Computed values

* MnVO4 (Cmcm, No. 63), temperature: 300, grain: 50: r²SCAN+U+rVV10 four-phonon contribution to the total scattering rate of heat-carrying phonons at 300 K (BTE, r2SCAN+U) 3.7 %, mean free path at which the normalized cumulative κph reaches 0.5 at 300 K in r²SCAN+U BTE calculations 18.1 nm, κ_lat with 50 nm grains relative to the single crystal at 300 K from r2SCAN+U with van der Waals corrections 66.0 %